Simulation summary

r2SCAN run on Ga3VO7 (R3m) finished: effective mass of conduction electrons within the a–b plane = 13 m_e, me*[001] = 4.7 m_e